With rVV10, we obtain for C16H11ClO (P1) (+2.25% uniaxial deformation along [010], cell otherwise fixed) (remark: doubtful) a me* of 6.87 m_e.
Calculations on wurtzite aluminum nitride (P6_3mc) with MS2 yield a me* of 0.30 m_e.